Simulation summary

Calculations on a (001) slab of Cu4ZrS4 [No. 121] (16.0 Å thick film) with PBEsol yield an E_surf of 0.24 J/m2.